CdMn₂UO₆ [R3] (temperature: 300) was studied in Boltzmann equation in the hybrid HSE06 (remark: without scattering by spins), where its average lattice thermal conductivity at 300 K from the Boltzmann transport equation (HSE06) equals 2.13 W/(m K), its smallest eigenvalue of κ_lat (HSE06, phonon BTE, T = 300 K) equals 2.09 W/(m K) and its κL,max/κL,min at 300 K (HSE06, BTE) equals 1.03.